crystal  case  theory  remark  d(Pd–C) for the 4 closest C atoms [Å]  harmonic palladium–carbon stretch constant for the 4 closest carbon atoms [eV/Å²]
diamond (C)  substitutional palladium impurity (Pd(C)), charge +2  DFT-PBEsol  from a small supercell, whose images affect the defect strongly  1.84  25.5